Within ωB97M-V//PBE0-D3(BJ), the gas-phase reaction IrCl3 + SiH4 → IrHCl2 + SiH3Cl (remark: not checked against measurements) is found to have a ΔrH(298 K) of -105.6 kJ mol⁻¹, a Gibbs energy change on reaction at 298 K and 1 bar of -109 kJ mol⁻¹, a Gibbs energy change on reaction at 500 K and 1 bar of -112 kJ mol⁻¹ and a Gibbs energy change on reaction at 700 K and 1 bar of -116 kJ mol⁻¹.
Within PBE0-D3(BJ)//ωB97X-D3(BJ), the polar dissociation of an isolated WCl(NH2) molecule to WCl⁺ and NH2⁻ by electron impact (remark: not checked against measurements; a ground state's spin is unsure) is found to have a reaction threshold energy from thermochemistry at 0 K of 11.55 eV.